DFT results

Compound; Symmetry; Case; Functional; Remark; Result; experimental value
InScO3; C2/m, No. 12; (100) facet, 5.8-Å-thick slab; vdW-DF-C09; -; ionization energy 5.99 eV; -
β-Si3N4; -; (0001) facet, 4.4-Å-thick slab; PBE0@PBE; -; calculated smallest direct gap 3.591 eV; bulk Si3N4 (c (cubic), Fd-3m): band gap = 4.8 eV
HfZr; R-3m; (10-10) surface, 6.3 Å film; DFT-PBEsol; -; work function 3.75 eV; -
ordered Hf0.2Zr0.8N; I4/m, No. 87; -; rev-vdW-DF2; -; density of states within about 0.4 eV of the Fermi level 0.324 states/eV per atom; -
Si3C; R3m; -; PET-OMat-S (machine-learned potential); -; volume 14.8 Å³/atom; -
PtTeSe; -; 2D form; hybrid DFT (HSE06); doubtful; electron affinity 3.69 eV; -
GaVC2; R3m; -; PET-OMat-S (machine-learned potential); -; energy of formation 0.41 eV/atom; -
Cs2SnI6; Fm-3m, No. 225; (111) facet, 20.0-Å-thick slab; PET-MAD-S 1.6 (machine-learned potential); -; surface energy 0.07 J/m2; -
ordered Ga0.5Al1.5O3; R-3, No. 148; cadmium incorporated on the gallium sublattice, 1 out of 4; DFT-PBE; -; "net spin moment of the cell 0.999 μB; largest spin moment on one atom 0.099 μB"; -
SrNi2As2; I4/mmm, No. 139; (101) facet, 11.6-Å-thick slab; DFT-PBE; -; density of states within about 0.2 eV of the Fermi level 0.666 states/eV per atom; -
rock-salt SrO; Fm-3m; (110) surface, 9.1 Å film; DFT-PBEsol; -; electron affinity 1.41 eV; SrO (Fm-3m): electron affinity = 1 eV
ordered In0.5Al0.5O; P63/mmc, No. 194; neutral indium vacancy, 32 atoms per supercell, pure elements as reference; DFT-PBEsol; -; defect formation energy 2.59 eV; -
ordered Hf0.5Ti0.5VO4; Cm, No. 8; -; DFT-PBEsol; -; volume 11.8 Å³/atom; -
Fe2Co3Al; P4/mmm, No. 123; -; DFT-PBE; without LO-TO splitting; top optical phonon 345 cm-1; -
CuPt-ordered GaAlAs2; R3m; (11-20) surface, 10.1 Å film; GLLB-SC; -; calculated smallest direct gap 1.905 eV; -
β-Ga2O3; C2/m; (100) surface, 12.1 Å film; PBE+D4; doubtful: it includes the strain energy of another functional's geometry; surface energy 0.87 J/m2; -